First-principles data

wurtzite (B4) ZnO with a bare (10-10) surface, N atom (in C2H6N; bonded to 2 C, and to 2 Zn of the surface; one of 2 alike) of the adsorbed product of the step Hf(NMe2)3* → Hf(NMe2)2* + NMe2* (earlier: Hf(NMe2)4 dissociates at its bond to NMe2), adsorption density 0.75 nm⁻² / HSE06 ΔSCF on r2SCAN+rVV10 geometries (remark: not checked against measurements; the product may have lower forms) / N 1s BE shift from N attached to 2 C and one Hf in TDMAHf vapor: 0.60 eV